DFT results

Formula; System; Method; Remark; Result
monoclinic Ga₂O₃; vacant gallium site (Va_Ga), Ga site with 4 O ligands, mean bond length 1.84 Å, net spin moment 1 μB when the charge is 0 and 2 μB when it is -1, metastable geometry at charge 0; r²SCAN; "one charge is never the lowest (negative U); may be a broken-symmetry spin state; this method missed its lab check"; "acceptor level (1−/0) above Ev 0.43 eV; acceptor level (1−/0) below Ec 2.59 eV"
free pair of neutral silicon and indium atoms; unrestricted formalism, lowest electronic state obtained; scalar-relativistic r²SCAN; -; "expectation value of S² at a separation of 1.2 Å 0.76; expectation value of S² at a separation of 1.3 Å 0.76; expectation value of S² at a separation of 1.4 Å 0.76; expectation value of S² at a separation of 1.5 Å 0.76; expectation value of S² at a separation of 1.6 Å 0.76; expectation value of S² at a separation of 1.8 Å 0.76"
gas-phase dissociative ionization e⁻ + SiCl(OMe) → SiCl + OCH3⁺ (rearranged) + 2 e⁻; -; B2GP-PLYP-D3(BJ)//ωB97X-D3(BJ); not checked against measurements; thermodynamic threshold (T = 0 K) 11.97 eV
amorphous SiO2 with 4.1 OH per nm²; "reaction O-H* + O-SiHCl2* → (O)2SiHCl* + HCl (later ligand exchange; following O-H* + SiHCl3 → O-SiHCl2* + HCl; the grafted Si is bonded to one O of the surface), 1.45 nm² cell"; transition-state theory on HSE06-D3(BJ)//r²SCAN+rVV10; "r2SCAN+rVV10 missed its lab check on barriers; one patch of a glass that a learned potential made"; "log10(k/s⁻¹) at 100 °C -3.4; log10(k/s⁻¹) at 200 °C -0.3; log10(k/s⁻¹) at 300 °C 1.8; log10(k/s⁻¹) at 400 °C 3.2"
InGaZnO₄ (amorphous); "In atom (bonded to 5 O; to 6 O without the defect; 3.50 Å from the defect) at an O vacancy holding one H (charge -1; as H on metal; the missing O was bonded to 1 In, 2 Ga and 1 Zn; nearest metals Ga at 2.0 Å, Zn at 2.0 Å, Ga at 2.2 Å, In at 2.4 Å and Zn at 3.3 Å)"; r²SCAN; "such values missed their lab check, which had only other elements; a learned potential made the glass; it may ionize in a larger cell; metals trap two of the electrons, and in HSE06 such forms are almost never as stable as charge +1"; "C_Q (e²qQ/h) of ¹¹⁵In -220 MHz; asymmetry parameter of the nuclear quadrupole interaction 0.79"
threefold-coordinated Si atom bonded to two Si and one O, close to the HfO₂/Si(001) interface; 0.4 Å into the Si from interface 1, the upper (001) face of Si against HfO2, total charge 0, reaction: Si• + H2O → Si-OH + H; HSE; "one path at one site in one model; the released atom ends up bonded, not free; an end point may not be fully relaxed; more than one step, with one saddle converged; the path dips below its start; not checked against measurements"; ETS − EIS 0.60 eV
dissociation step Al(N(CH₃)₂)Br₂_ads → Al(N(CH₃)₂)Br_ads + Br_ads at the Al-terminated (110) facet of Al₃Ti; -; RPBE//rev-vdW-DF2; -; "activation energy from the adsorbed reactant 0.13 eV; Ea,app (from the gas-phase reactant) -1.19 eV"
one Mo atom on free-standing monolayer graphene with a single-hexagon pore of six missing atoms; -; HSE06+rVV10 on r²SCAN+rVV10 geometries; the same calculation in r2SCAN+rVV10 missed its lab check; "E_ads at the most favorable site, referenced to the isolated atom, positive for binding 7.47 eV; energy at the global minimum site vs. adatom on the pristine sheet -7.20 eV"